Computed values

According to rev-vdW-DF2, the neutral point defect V_Ge in Li4Sr3Ge2N6 (C2/m) (45-atom cell) (remark: doubtful: the moment doesn't fit the electron count, so bands are partly filled on this k-mesh) has a total spin moment m_s of the cell of 3.843 Bohr magnetons and a largest atomic spin magnetic moment of 0.642 Bohr magnetons.
According to DFT (PBEsol), a neutral P vacancy (next to 1 Al and 3 Ga) in Ga2Al2NP3 (R3m) (32-atom cell) (remark: doubtful) has a total spin moment m_s of the cell of 0.250 Bohr magnetons and a largest atomic spin magnetic moment of 0.025 Bohr magnetons.
According to r2SCAN meta-GGA, the point defect Ni_Ge in MgGeP2 (I-42d) (1 in 8) has a total spin moment m_s of the cell of 1.997 Bohr magnetons and a largest atomic spin magnetic moment of 0.801 Bohr magnetons.
According to WC, the point defect Al_Mn in RbK2Mn2F7 (I4/mmm) (1 in 4) (remark: not the ground state; doubtful: the moment doesn't fit the electron count, so bands are partly filled on this k-mesh) has a total spin moment m_s of the cell of 14.46 Bohr magnetons and a largest atomic spin magnetic moment of 4.531 Bohr magnetons.
According to r2SCAN meta-GGA, the neutral point defect Fe_Mn (next to 12 Mn) in Mn7Fe (Fm-3m) (32-atom cell) (remark: doubtful) has a total spin moment m_s of the cell of 116.4 Bohr magnetons.
According to r2SCAN+D3(BJ)-ATM, a neutral C vacancy in CsCuC2 (P42/mmc) (32-atom cell) has a total spin moment m_s of the cell of 2 Bohr magnetons.
At the BEEF-vdW level, the point defect Ba_K in KHClI (Pm) (1 in 8) (remark: doubtful: the moment doesn't fit the electron count, so bands are partly filled on this k-mesh) shows a total spin moment m_s of the cell of 0.749 Bohr magnetons and a largest atomic spin magnetic moment of 0.066 Bohr magnetons.
At the DFT (PBEsol) level, the neutral point defect V_P (site 3 of 5) in In2Al6P5As3 (P3m1) (48-atom cell) (remark: doubtful: the moment doesn't fit the electron count, so bands are partly filled on this k-mesh) shows a total spin moment m_s of the cell of 0.501 Bohr magnetons and a largest atomic spin magnetic moment of 0.045 Bohr magnetons.
According to DFT (PBEsol), the neutral point defect V_Sn in Tl2MnSnTe4 (I-42m) (32-atom cell) (remark: not the ground state) has a total spin moment m_s of the cell of 16 Bohr magnetons and a largest atomic spin magnetic moment of 4.134 Bohr magnetons.
According to DFT (PBEsol), Al substituting for Sn in Sr2CaSnTe4 (P2/m) (1 in 4) has a total spin moment m_s of the cell of 0.999 Bohr magnetons and a largest atomic spin magnetic moment of 0.338 Bohr magnetons.
According to WC, the neutral point defect Ga_P in GaAl3PAs3 (Amm2) (64-atom cell) (remark: doubtful: the moment doesn't fit the electron count, so bands are partly filled on this k-mesh) has a total spin moment m_s of the cell of 1.75 Bohr magnetons and a largest atomic spin magnetic moment of 0.449 Bohr magnetons.
According to DFT (PBEsol), the point defect K_Ra in Ra2ZrSnO6 (Fm-3m) (1 in 8) (remark: doubtful) has a total spin moment m_s of the cell of 1 Bohr magnetons.
According to mBEEF, the point defect Fe_Sn in CaSnO3 (R-3) (1 in 8) has a total spin moment m_s of the cell of 2 Bohr magnetons and a largest atomic spin magnetic moment of 1.807 Bohr magnetons.
According to DFT-LDA, a neutral H vacancy (site 1 of 2) in KCuH2 (C2/m) (32-atom cell) (remark: doubtful) has a total spin moment m_s of the cell of 0.333 Bohr magnetons and a largest atomic spin magnetic moment of 0.073 Bohr magnetons.
At the r2SCAN+D3(BJ) level, the point defect Re_In (site 1 of 2) in ε-InSe (P-6m2) (25% Re) (remark: doubtful) shows a total spin moment m_s of the cell of 0.285 Bohr magnetons and a largest atomic spin magnetic moment of 0.195 Bohr magnetons.
According to r2SCAN+D3(BJ)-ATM, the neutral point defect Ga_N (site 2 of 7) in Ga6AlN7 (Cm) (28-atom cell) (remark: doubtful: the moment doesn't fit the electron count, so bands are partly filled on this k-mesh) has a total spin moment m_s of the cell of 1.5 Bohr magnetons and a largest atomic spin magnetic moment of 0.247 Bohr magnetons.
According to DFT (PBEsol), the neutral point defect V_Cd (site 2 of 5) in Cd5ZnS3Se3 (Cm) (24-atom cell) (remark: doubtful) has a total spin moment m_s of the cell of 0.333 Bohr magnetons and a largest atomic spin magnetic moment of 0.080 Bohr magnetons.
At the DFT (PBEsol) level, the point defect Ag_Zn (site 2 of 3) in Zn2SiO4-V (Imma) (1 in 8) shows a total spin moment m_s of the cell of 1 Bohr magnetons and a largest atomic spin magnetic moment of 0.435 Bohr magnetons.
According to DFT-LDA, the point defect Tl_Hg in Cu2HgSiS4 (Pmn2_1) (1 in 4) (remark: doubtful) has a total spin moment m_s of the cell of 0.332 Bohr magnetons and a largest atomic spin magnetic moment of 0.047 Bohr magnetons.
According to HISS, the point defect Hg_Ag in Ag2IrF6 (P-31m) (1 in 6) has a total spin moment m_s of the cell of 2 Bohr magnetons and a largest atomic spin magnetic moment of 0.431 Bohr magnetons.
At the r2SCAN meta-GGA level, the neutral point defect V_Sc (site 2 of 2) in Sc2InGaO6 (R3) (40-atom cell) shows a total spin moment m_s of the cell of 3 Bohr magnetons and a largest atomic spin magnetic moment of 0.635 Bohr magnetons.
According to DFT (PBEsol), the neutral point defect Nb_i in Nb6Mn3O11 (P-3m1) (40-atom cell) (remark: not the ground state; doubtful: the moment doesn't fit the electron count, so bands are partly filled on this k-mesh) has a total spin moment m_s of the cell of 28.29 Bohr magnetons and a largest atomic spin magnetic moment of 4.170 Bohr magnetons.
According to r2SCAN+rVV10, the point defect Hg_Ga (site 2 of 2) in beta-Ga2Se3 (Cc) (1 in 20) has a total spin moment m_s of the cell of 0.970 Bohr magnetons and a largest atomic spin magnetic moment of 0.256 Bohr magnetons.
At the r2SCAN meta-GGA level, Ga-site vanadium in alpha-Ga2O3 (1 in 16) shows a total spin moment m_s of the cell of 2 Bohr magnetons and a largest atomic spin magnetic moment of 1.626 Bohr magnetons.
At the r2SCAN+rVV10 level, the neutral point defect Mo_Co in Mo2CoNi (I4/mmm) (32-atom cell) (remark: doubtful) shows a total spin moment m_s of the cell of 7.372 Bohr magnetons.
According to r2SCAN meta-GGA, the neutral point defect Li_i in PbFCl-type CeOCl (P4/nmm) (24-atom cell) has a total spin moment m_s of the cell of 8.993 Bohr magnetons and a largest atomic spin magnetic moment of 1.059 Bohr magnetons.
According to r2SCAN meta-GGA, the point defect Hg_Bi in Bi2Si3O9 (P6_3/m) (1 in 4) has a total spin moment m_s of the cell of 0.998 Bohr magnetons and a largest atomic spin magnetic moment of 0.147 Bohr magnetons.
At the r2SCAN+rVV10 level, the neutral point defect Ag_i in RbAgI2 (I-4m2) (36-atom cell) (remark: doubtful: the moment doesn't fit the electron count, so bands are partly filled on this k-mesh) shows a total spin moment m_s of the cell of 0.750 Bohr magnetons and a largest atomic spin magnetic moment of 0.158 Bohr magnetons.
At the r2SCAN+D3(BJ) level, Br substituting for Se (site 3 of 8) in Hf2ZrSnSe8 (P3m1) (1 in 24) (remark: doubtful: the moment doesn't fit the electron count, so bands are partly filled on this k-mesh) shows a total spin moment m_s of the cell of 0.565 Bohr magnetons and a largest atomic spin magnetic moment of 0.082 Bohr magnetons.
According to DFT-LDA, the point defect La_Zr (4-fold site) in Zr3GeO8 (I-42m) (1 in 6) has a total spin moment m_s of the cell of 0.949 Bohr magnetons and a largest atomic spin magnetic moment of 0.100 Bohr magnetons.
At the r2SCAN+rVV10 level, the neutral point defect Ca_Mn in SrCaMnO4 (I4mm) (28-atom cell) shows a total spin moment m_s of the cell of 1 Bohr magnetons and a largest atomic spin magnetic moment of 2.490 Bohr magnetons.
At the r2SCAN meta-GGA level, the neutral point defect Sc_i in Sc2Ga2GeO8 (C2/m) (26-atom cell) shows a total spin moment m_s of the cell of 1 Bohr magnetons and a largest atomic spin magnetic moment of 0.178 Bohr magnetons.